Calculated properties

[HSE06] one Cl adatom on unsupported puckered single-layer GeSe (remark: such sites, shapes and spins missed their lab check): height of the Cl atom above the outermost atomic plane (q = 0) = 2.26 Å, Cl Bader charge, charge state 0 = -0.58 e, M_tot (spin only, q = -1) = 0.0 Bohr magnetons, separation between the Cl atom and its closest neighbour, Ge, for q = -1 = 2.29 Å, height of the Cl atom above the outermost atomic plane (q = -1) = 2.72 Å, Cl Bader charge, charge state -1 = -0.66 e